Crystal  Space group  Theory  Remark  Result
bcc Na(100)/skutterudite IrAs$_{3}$(100) interface  -  r2SCAN+rVV10 with HSE06 band edges  this method failed a lab check: a barrier's change between two metals on one substrate  electron barrier 1.07 eV; hole barrier -0.338 eV
MgB2O4  C2/c  r2SCAN  -  bulk modulus 166 GPa
MnAl$_{3}$  #139  r2SCAN  -  work of adhesion to Zn(0001) by r2SCAN 1.32 J/m²
P63/mmc MoS2(0001) on I4/mcm SrS2(112)  -  r2SCAN+rVV10  -  work of separation 0.425 J/m²; shortest distance across 2.97 Å; interface dipole 0.750 eV
Fe$_{4}$Co$_{5}$  #139  r2SCAN  -  shear modulus 111 GPa; Young's modulus 281 GPa
rhombohedral BiI$_{3}$(0001) on top of rhombohedral Sb$_{2}$Te$_{3}$(0001)  -  r2SCAN+rVV10 with HSE06 band edges  -  valence offset (film less substrate) -1.89 eV; conduction offset (film less substrate) -0.104 eV
Pd(111)/LaOBr(001) interface  -  r2SCAN+rVV10  this method failed a lab check: a work of adhesion's change between two substrates  work of separation 0.710 J/m²; work of adhesion (at most twice the metal's surface energy) 0.705 J/m²; contact angle 129 degrees
β′-NbRu(101)/cementite-type Cr$_{3}$C(010), coincidence cell 2  -  r2SCAN+rVV10  -  work of separation 5.46 J/m²; shortest distance across 2.34 Å; contact potential -0.282 eV
P63/mmc Sm(0001) on P-3m1 TiS2(0001)  -  r2SCAN+rVV10 with HSE06 band edges  this method failed a lab check: a barrier's change between two metals on one substrate; 4f levels left out  electron barrier 0.238 eV; hole barrier 0.377 eV
ZrSi$_{2}$ contact on InP(001)  -  r2SCAN  -  interface energy -0.108 J/m²
2D heterostructure PtSe$_{2}$/Mo$_{0.75}$W$_{0.25}$Te$_{2}$  -  HSE06 with r2SCAN's spin-orbit shift  -  computed lower sheet's gap 1.33 eV; computed upper sheet's gap 1.74 eV
cubic TaN(100)/tetragonal Ba$_{2}$ZrO$_{4}$(001)  -  r2SCAN+rVV10  -  shortest distance across 2.17 Å; interface dipole 3.75 eV